DFT results

According to DFT (r2SCAN), orthorhombic Y6Ru5Ag (space group Immm, orthorhombic) has a volume of 20.1 Å³ per atom.
According to DFT (PBEsol), a (110) slab of orthorhombic Sc2Cu2Sn (space group Cmmm, orthorhombic) (7.9 Å film) has a work function of 3.35 eV.
According to HISS, a (001) film of CoRh2Te4 (about 12 Å thick (on the ordered crystal's own axes)) has a largest spin moment on one atom of 1.855 μB.
According to PBEsol+D3, monoclinic Mg4Zn12S4Te11I (space group Cm, monoclinic) (remark: doubtful) has a calculated widest gap near the Fermi level of 0.634 eV.
According to SevenNet-l3i5 (machine-learned potential), La2Au2Al (space group P4/mbm) (remark: doubtful: it relaxed to a cell whose proportions differ from the given one's by over 8%) has an elastic constant C44 of 17.40 GPa, a Poisson's ratio (Hill average) of 0.437, a longitudinal speed of sound in a polycrystal of 2.790 km/s, a transverse speed of sound in a polycrystal of 0.931 km/s and an elastic Debye temperature of 106.6 K.
At the hybrid DFT (HSE06) level, monoclinic Al8PAs5Sb2 (space group Pm, monoclinic) shows a calculated widest gap near the Fermi level of 1.462 eV and a calculated gap between filled and empty levels of 1.462 eV.
At the DFT (PBEsol) level, a (11-20) slab of trigonal LaAu2ZnGa2 (space group P-3m1, trigonal) (6.6 Å film) shows a work function of 4.09 eV.
According to r²SCAN+rVV10, zinc substituting for indium (ZnIn) in trigonal InAl4BAs6 (space group P3m1, trigonal) (1 in 4) (remark: doubtful: the moment doesn't fit the electron count, so bands are partly filled on this k-mesh) has a net spin moment of the cell of 0.556 μB and a largest spin moment on one atom of 0.044 μB.
At the MGGAC level, iridium substituting for gallium (IrGa) (site 1 of 2) in ε-gallium(II) selenide (1 in 16) (remark: doubtful) shows a net spin moment of the cell of 0.251 μB and a largest spin moment on one atom of 0.162 μB.
According to TM, the (010) surface of ZnSnPSb (space group Cc) (12.7 Å film) (remark: doubtful: it includes the strain energy of another functional's geometry) has a surface energy of 0.62 J/m².
According to DFT (PBEsol), the (100) surface of CoAlGe (space group P4/nmm) (9.7 Å film) has a net moment of 0.00 μB per atom.
At the RPA@r²SCAN level, orthorhombic NbV3Au2 (space group Amm2, orthorhombic) shows an energy of mixing from Nb2Au and V2Au in the Fmmm structure of 10.58 meV/atom.
At the DFT (LDA) level, a neutral tellurium vacancy (VTe) (4-fold site) in orthorhombic Cs2Te3 (space group Immm, orthorhombic) (35-atom cell, Cs-rich) (remark: doubtful: it includes the strain energy of another functional's geometry) shows a defect formation energy of 0.52 eV.
At the DFT (PBEsol) level, tetragonal ScHfZn2 (space group P4/mmm, tetragonal) shows a density of states within about 0.4 eV of the Fermi level of 0.773 states/eV per atom.
At the hybrid DFT (HSE06) level, a (11-20) slab of trigonal YAgS2 (space group P3m1, trigonal) (10.0 Å film) shows a calculated band gap of 3.16 eV.
At the DD-RSH-CAM level, nitrogen substituting for oxygen (NO) (site 2 of 8) in ivsite (Na3HS2O8) (1 in 32) (remark: doubtful) shows a calculated widest gap near the Fermi level of 7.485 eV.